First-principles data

Q: What does DD-PBE0 give for interstitial O in amorphous In-Ga-Zn oxide (In:Ga:Zn = 3:2:1) (at a site where it rests at charge 0 as a peroxide ion, with O bonded to In at 2.35 Å, In at 2.38 Å, In at 2.44 Å, and O bonded to In at 2.13 Å, In at 2.17 Å, In at 2.43 Å, Fermi level at the conduction band minimum, against ½O2) (remark: a learned potential made the glass; not checked against measurements, and a related check on crystals missed; one site in one model)?
A: The formation energy (charge 0) is 1.20 eV and the formation energy (charge -2) is -1.64 eV.

Q: What does rev-vdW-DF2 give for Ir(C2H4) adsorbed on Si-terminated IrSi(011) (axes b < a < c) (remark: this method missed its lab check)?
A: The formation energy (against Ir(s), CH4(g) and H2(g)) is 1.75 eV.

Task: estimate the optB88-vdW//rev-vdW-DF2 result for Ru–(cyclic CCH2CH2CHCHCH2CH2CH) fragment on the Ru(0001) surface (remark: the same calculation in rev-vdW-DF2 missed its lab check).
Answer: formation energy (against Ru(s), CH4(g) and H2(g)) 7.44 eV

Q: What does r2SCAN+rVV10//rev-vdW-DF2 give for CH3CC_ads on molybdenum (110) (remark: the same calculation in rev-vdW-DF2 missed its lab check)?
A: The formation energy (against CH4(g) and H2(g)) is 1.67 eV.

Q: What does r2SCAN+rVV10//rev-vdW-DF2 give for atomic Co adsorbed on Co/Si-terminated CoSi(100) precovered with 15.4 Si per nm² (cell cross-section 1.17 nm^2) (remark: the same calculation in rev-vdW-DF2 missed its lab check on clean surfaces; the surface itself rearranges; the layer rearranges into a higher form than its reference, and a lower one may exist; the slab's lower magnetic state isn't used)?
A: The formation energy (against Co(s)) is -1.08 eV.

Task: estimate the HSE06 (relaxed in HSE06) result for interstitial Cl in amorphous In-Ga-Zn-O with an In:Ga:Zn atomic ratio of 1:2:1 (at a site where it is a chloride anion at net charge -1, Cl bound to neighboring Zn at 2.41 Å and Ga at 2.43 Å, electron chemical potential at the CBM, μ_Cl = ½μ(Cl2)) (remark: a learned potential made the glass; not checked against measurements; one site in one model; includes a lasting rearrangement of the glass).
Answer: formation energy (charge -1) -0.66 eV

Task: estimate the HISS result for the +2 charge state of the peroxide created when holes self-trap in amorphous InGaZnO4 (within a few angstroms of one oxygen site at the valence band top, originally bonded to gallium at 1.87 Å and zinc at 1.94 and 2.07 Å, Fermi level at the conduction band bottom, relative to the film without the defect) (remark: a learned potential made the glass; not checked against measurements, and a related check on crystals missed; one site in one model).
Answer: formation energy (charge +2) 3.88 eV

Task: estimate the r2SCAN result for a peroxo species hosting self-trapped holes (charge state +2) in amorphous In-Ga-Zn-O (cation composition 1:3:2) (within a few Å of a VBM O site (initial bond lengths: O–Ga 1.84 and 1.86 Å, O–Zn 1.97 Å), EF = E_CBM, vs. pristine film) (remark: a learned potential made the glass; not checked against measurements, and a related check on crystals missed; one site in one model; the holes would rather be in the valence band).
Answer: formation energy (charge +2) 3.61 eV

Task: estimate the r2SCAN+rVV10//rev-vdW-DF2 result for surface-bound CHC on silicon-terminated TaSi2(10-12) (remark: the same calculation in rev-vdW-DF2 missed its lab check).
Answer: formation energy (against CH4(g) and H2(g)) 2.39 eV

Q: What does r2SCAN+rVV10//rev-vdW-DF2 give for cyclic CH(O)CHCHCHCHCH adsorbed on the Rh(111) surface (remark: the same calculation in rev-vdW-DF2 missed its lab check; the slab's lower magnetic state isn't used)?
A: The formation energy (against H2O(g), CH4(g) and H2(g)) is 5.70 eV.

Q: What does HSE06 give for interstitial O near the interface of amorphous HfO2 on amorphous SiO2 (0.3 Å into the amorphous HfO2 from interface 2, bonded to 2 O at charge +2, bonded to 1 Hf + 1 Si at charge -2, Fermi level at the VBM of amorphous HfO2, against O2 molecules) (remark: one site in one model; the defect moves or rebonds away from this site; not checked against measurements)?
A: The formation energy (charge -1) is 3.49 eV.

Task: estimate the RPBE//rev-vdW-DF2 result for CF_ads on copper (111) (remark: the same calculation in rev-vdW-DF2 missed its lab check).
Answer: formation energy (against CH4(g), HF(g) and H2(g)) 3.53 eV

Task: estimate the optB88-vdW//rev-vdW-DF2 result for Hf(NH)Br adsorbed on Hf/N-terminated HfN(100) (remark: the same calculation in rev-vdW-DF2 missed its lab check; the program warned about an electronic state).
Answer: formation energy (against Hf(s), HBr(g), NH3(g) and H2(g)) -3.70 eV

Q: What does HISS give for an O vacancy near the interface of SiO2 on Si3N4 (5.2 Å into the amorphous SiO2 from interface 2, at a site bonded to 2 Si, Fermi level at the VBM of amorphous Si3N4, against O2 molecules) (remark: one site in one model; not checked against measurements)?
A: The formation energy (charge +1) is 5.50 eV and the formation energy (charge 0) is 5.74 eV.

Task: estimate the r2SCAN+rVV10 result for an O vacancy near the a-SiO2/monolayer-MoS2 interface (in a-SiO2, 1.8 Å from interface 1, site bonded to 2 Si, EF at the monolayer MoS2 VBM, referenced to molecular O2) (remark: one site in one model; not checked against measurements).
Answer: formation energy (charge 0) 5.87 eV

Q: What does r2SCAN give for interstitial N2 in amorphous In-Ga-O (In:Ga = 1:5) (cavity-adjacent position occupied in the 0 charge state by molecular N2, both N atoms uncoordinated by metal, εF at the CBM, chemical potential taken from N2 gas) (remark: a learned potential made the glass; not checked against measurements; without dispersion; one site in one model)?
A: The formation energy (charge 0) is 0.45 eV.